First-principles data

ScCrTe3 (Fddd)
functional: DFT-r2SCAN
D_calc: 5.59 g/cm^3
energy above the convex hull of competing phases: 34 meV per atom
atomization energy per atom: 3.78 eV/atom

Rb2PtAs2S6 (P-3)
functional: r²SCAN+rVV10
theoretical band-gap energy: 0.97 eV